Computed values

Within PBE, Pb replacing Ag in Mg2PdAg (P4/mmm) (substitution level 1/8) is found to have a ΔE_sub of 0.53 eV.

Cd replacing Li in KLiTe (P4/nmm) ((001)-oriented, in-plane biaxial strain of +1.5%, 1 of 8 sites doped) was studied in PBEsol, where its ΔE_sub equals 2.19 eV.

Ge replacing In in corundum-type In2O3 (substitution level 1/16) was studied in r2SCAN+rVV10, where its ΔE_sub equals 1.28 eV.

Cl replacing S in ThSiS (I4/mmm) (substitution level 1/10) was studied in SevenNet-l3i5 (machine-learned potential), where its ΔE_sub equals 0.32 eV.

In substituting for Sn in SnSi3C2Ge2 (P3m1) (1 in 4) was studied in r2SCAN+SOC (remark: doubtful: it includes the strain energy of another functional's geometry), where its ΔE_sub equals -0.51 eV.

Se replacing P (next to 2 P) in HgP4 (P2_1/c) (substitution level 1/24) was studied in PBEsol (remark: doubtful: it relaxed to a cell whose proportions differ from the given one's by over 8%), where its ΔE_sub equals 0.59 eV.

C replacing N (next to 3 Si) in ordered Ge1.5Si1.5N4 (P-6) (substitution level 1/16) was studied in PBE, where its ΔE_sub equals 3.18 eV.

Within r2SCAN, Pb replacing Cr in CdCr2Se4 (I4_1/amd) (substitution level 1/8) is found to have a ΔE_sub of 1.68 eV.

P replacing O (site 1 of 9) in La5YO9 (Cm) (substitution level 1/18) was studied in PBEsol, where its ΔE_sub equals 6.10 eV.

Sn substituting for Al (site 7 of 8) in Al8Se5S3 (Pm) (1 in 16) was studied in MACE-MPA-0 (machine-learned potential) (remark: doubtful: it includes the strain energy of another functional's geometry), where its ΔE_sub equals 0.91 eV.

Se replacing B in CrB-type NbB (substitution level 1/14) was studied in PET-MAD-S 1.6 (machine-learned potential), where its ΔE_sub equals 3.03 eV.

Within LDA, Sb substituting for S (next to 3 Mo) in TiMoS4 (P-6m2) (1 in 16) (remark: doubtful: it includes the strain energy of another functional's geometry) is found to have a ΔE_sub of 2.15 eV.